First-principles data

NbVO5 (space group P4/n); DFT-r2SCAN; exothermicity of the reaction with ice: 0.00 eV per molecule
NbO₅P (space group C2/c); DFT-r2SCAN; exothermicity of the reaction with ice: 0.00 eV per molecule